Simulation summary

crystal; symmetry; case; functional; result
In2Al2PAs3; Amm2; Ge replacing As (Ge_{As}) (site 1 of 2), site fraction 1/12; r²SCAN; "lattice constant a 4.087 Å; unit-cell edge length b 8.273 Å; unit cell dimension c 11.78 Å; mean dopant–neighbour distance over the 4 closest atoms 2.534 Å; change in average atomic volume 0.251 %"
rhombohedral BiFeO3; R3c; Ag replacing Fe (Ag_{Fe}), site fraction 1/8; HSE06; "lattice constant a 5.605 Å; unit cell dimension c 14.06 Å; mean dopant–neighbour distance over the 6 closest atoms 2.149 Å; change in average atomic volume 1.533 %"
vanadium gallium nitride (V3Ga2N); P4_132; P replacing N (P_{N}), site fraction 1/4; r²SCAN; "lattice constant a 6.668 Å; mean dopant–neighbour distance over the 6 closest atoms 2.292 Å; change in average atomic volume 5.170 %"
intermetallic Zr6AuGa; Pm-3; Si replacing Ga (Si_{Ga}), site fraction 1/4; r²SCAN; "lattice constant a 5.487 Å; mean dopant–neighbour distance over the 12 closest atoms 3.047 Å; change in average atomic volume -0.446 %"